amorphous SiO2 slab with an areal density of 4.1 OH per nm², etch step (*O)3Si(OH) + COF2(g) → (*O)3SiF + COF(OH)(g) (COF2 replacing OH), initial first coordination shell of one Si: four O neighbors at 1.59, 1.61, 1.64, 1.65 Å, in-plane cell area 1.45 nm² | ωB97M-V//r2SCAN+rVV10 with a CCSD(T) cluster correction (remark: not checked against measurements; one patch of a glass that a learned potential made; one site of one small amorphous model; the surface is metastable, as it has a lower form) | adsorption energy before reaction (negative if bound) -0.46 eV | reaction energy (from the separated reactants to the separated products) -0.74 eV | reaction energy (from the separated reactants to the adsorbed products, before desorption) -1.09 eV | desorption energy of the gaseous product 0.35 eV
Si dangling bond with three Si back-bonds in the near-interface region of Si(001) covered by HfSiO4, 0.6 Å into the Si from interface 1, the upper (001) face of Si against HfSiO4, total charge 0, reaction: Si-H → bare Si + H in a nearby bond | DFT (r2SCAN) (remark: one path at one site in one model; only H's modes are counted; the same calculation in HSE06 missed its lab check) | zero-point correction to the forward barrier (with hydrogen) -0.072 eV | zero-point correction to the forward barrier (with deuterium) -0.051 eV | zero-point correction to the reverse barrier (with hydrogen) -0.065 eV | zero-point correction to the reverse barrier (with deuterium) -0.046 eV | zero-point correction to the reaction energy (with hydrogen) -0.008 eV | zero-point correction to the reaction energy (with deuterium) -0.006 eV
non-crystalline In–Ga–Zn oxide with [In]:[Ga]:[Zn] = 1:3:6, O atom (neighbours Zn at 1.88 Å (which has 5 O), Ga at 1.89 Å (4 O), Zn at 1.92 Å (4 O); 2.42 Å from the defect) at interstitial H (charge -1; as H on metal; nearest metals Ga at 1.6 Å, Zn at 1.9 Å, Ga at 2.5 Å, Zn at 3.2 Å and Zn at 3.5 Å) | LAK ΔSCF on r2SCAN geometries (remark: not checked against measurements; a learned potential made the glass; usually not the lowest form at this charge; without the cell's charged background, about 0.2 eV higher per unit of positive charge) | core-level O 1s binding-energy shift (relative to its element's mean in the defect-free film) -0.90 eV
gaseous Cu(dmap)2⁺, singlet, cation of: bis(1-dimethylamino-2-propoxo)copper | ωB97X-D3(BJ) | zero-point energy 9.580 eV
unimolecular decomposition IrCl(CO)2⁻ → Cl + Ir(CO)2⁻ in vacuum | ωB97M-V//ωB97X-D3(BJ) (remark: not checked against measurements; unsure, as CCSD(T) disagrees) | dissociation energy at 0 K 4.18 eV
Si (Fd-3m, No. 227), Si primary knock-on atom (PKA), primary knock-on atom with 4 bonds to Si, given 17.2 eV of kinetic energy along [1 0.31 -0.38], 56° from head-on with a bonded neighbor, aimed 0.2 Å wide of the Si atom 4.5 Å ahead, one 144-atom simulation at 0 K | PBEsol on r2SCAN geometries (remark: not checked against measurements) | potential energy over the perfect crystal's (at the trajectory's highest frame) 12.90 eV
c-BP, arsenic incorporated on the boron sublattice, neutral charge state | DFT (r2SCAN) (remark: rough, as its electronic state depends on the k-points) | displacement of As from the lattice site 0.05 Å
pair of neutral Li and Se atoms in vacuum, lowest state found, referenced to the free atoms | scalar-relativistic r2SCAN (remark: not checked against measurements) | interaction energy (0.1 Å apart) 7176.5 eV | interaction energy (0.125 Å apart) 4988.9 eV | interaction energy (0.15 Å apart) 3616.8 eV | interaction energy (0.2 Å apart) 2060.6 eV | interaction energy (0.25 Å apart) 1278.5 eV | interaction energy (0.3 Å apart) 853.0 eV
gas-phase dissociative ionization e⁻ + MoO2Cl(OiPr) → MoO2Cl⁺ + OiPr + 2 e⁻ | r2SCAN-D4//ωB97X-D3(BJ) (remark: not checked against measurements) | thermochemical threshold energy at 0 K 13.55 eV
pseudomorphic Co on V(110) | RPBE (remark: the same calculation in r2SCAN+rVV10 missed its lab check on wetting) | energy per atom to add monolayer 1 from the unstrained bulk metal (negative if it wets) -0.25 eV | energy per atom to add monolayer 2 from the unstrained bulk metal 0.21 eV | change in surface energy from the first monolayer, against the bulk metal -0.62 J/m² | binding energy per atom of the first monolayer against free atoms (positive if bound) 4.60 eV | energy per atom to bury the first monolayer under the substrate's top layer 0.32 eV
HfF + F⁺ + 2e⁻ channel in the electron ionization of gas-phase HfF2 | PBE0-D3(BJ)//ωB97X-D3(BJ) (remark: not checked against measurements; the spin-orbit correction may lower a closed shell slightly too much) | thermochemical threshold energy at 0 K 24.01 eV
gas-phase dissociation MoCp(allyl) → MoCp + allyl | ωB97M-V//ωB97X-D3(BJ) (remark: not checked against measurements; a ground state's spin is unsure) | bond dissociation energy at 0 K 3.76 eV